crystal; functional; remark; solute segregation energy from the preferred site in bulk gold (negative for binding) [eV]
Ge grain-boundary diffusion in fcc Au along the Σ5 (310)[001] symmetric tilt boundary; GGA-PBEsol; "the same calculation in r2SCAN missed its lab check; may depend on the cell's width"; -0.64